Computed values

Compound & Space group & Case & Functional & Remark & Result & observed \\
\hline
magnesium sulfide Mg6S5 & C2/m, monoclinic & - & PET-MAD-S 1.6+D3(BJ) (machine-learned potential) & - & G_H 48.65 GPa; Hill-averaged Young's modulus 119.9 GPa; Poisson's ratio (Hill) 0.232; longitudinal sound velocity v_l (polycrystalline) 7.401 km s⁻¹; shear sound speed (polycrystalline) 4.372 km s⁻¹; Debye temperature Θ_D from the average sound velocity 548.7 K & - \\
AuCu2Ag intermetallic & Pmmm, orthorhombic & - & r2SCAN & - & mass density 12.40 g/cm³; mean nearest-neighbor separation 2.691 angstrom; a-axis lattice constant 2.833 angstrom; cell parameter along the b axis 3.599 angstrom; unit-cell parameter c 5.674 angstrom; mean bond length between the Ag site and its 12 nearest neighbours 2.745 angstrom & - \\
ordered Cd0.75Zn0.25Te & R3m, rhombohedral & - & HSE06 & - & calculated lowest direct bandgap 1.538 eV & - \\
strontium sulfide SrS2 & C2/c, monoclinic & using the SrSe2 cell parameters & HSE06 & - & calculated lowest direct bandgap 2.708 eV & - \\
Ga3AlN3Sb & Cm, monoclinic & biaxial ε_∥ = -1.2%, (001) plane & HSE06 & doubtful & calculated band gap 0.25 eV & - \\
cristobalite-type PNO & I2_12_12_1, orthorhombic & +1.6% uniaxial deformation along [100] & PBEsol & - & atomic volume 12.8 Å³ per atom & - \\
Ti4Co3Cu intermetallic & Pmmm, orthorhombic & sheared by +3% between the [100] and [010] axes & r2SCAN & doubtful; without LO-TO splitting & highest Γ-point phonon frequency 297 cm⁻¹ & - \\
K6B2Sb2AsP & P1, triclinic & - & SevenNet-l3i5 (machine-learned potential) & - & bulk modulus 13 GPa & - \\
Sr2SbBr & I4_1/amd, tetragonal & - & r2SCAN & doubtful & m_e* 0.40 m₀ & - \\
ordered Zn0.5Cd0.5SbP & P1, triclinic & - & r2SCAN & - & a-axis lattice constant 4.624 angstrom; cell parameter along the b axis 6.016 angstrom; unit-cell parameter c 6.230 angstrom; mass density 5.362 g/cm³; mean nearest-neighbor separation 2.446 angstrom; average distance between Cd and its 4 nearest neighbours 2.794 angstrom & - \\
Nb2W3C2N3 & P-6m2 & - & PBEsol+DMFT & - & largest paramagnetic-state d-shell local moment at long times 0.051 μ_B; instantaneous d-shell moment (maximum over sites) 1.614 μ_B; quasi-particle mass in units of the bare band mass 1.024 & - \\
Heusler VCo2Ga & - & - & r2SCAN & - & a-axis lattice constant 5.718 angstrom; mass density 8.475 g/cm³; mean nearest-neighbor separation 2.476 angstrom; average distance between Ga and its 8 nearest neighbours 2.476 angstrom & a = 5.786 Å (L2_1) \\